Calculated properties

HfO2 (Pca21), F on O's site next to F on O's site, charge -1, spin 1/2, on the O site with 3 Hf at a mean 2.10 Å and the O site with 4 Hf at a mean 2.18 Å, about C1 symmetry / DFT-HSE06 (remark: this charge is never the stable one; the electron may be partly the host's own) / total fluorine spin population 0.02 electrons / total hafnium spin population 0.69 electrons / total oxygen spin population 0.29 electrons
F-covered monoclinic HfO2(-111), 18.3 F atoms/nm², reaction Hf(HCOO)* + 3 F* → Hf vacancy + HfF3(HCOO)(g) at a top Hf atom (originally bonded to 6 F; already out on the surface, 6.3 Å from its lattice site), after surface restructuring, in a cell of 1.31 nm² / ωB97M-V//r²SCAN+rVV10 (remark: not checked against measurements; includes a rearrangement of the surface; the surface has many rebuilt forms, and lower ones may exist; the surface is metastable, as it has a lower form) / E_des(etch product) 3.19 eV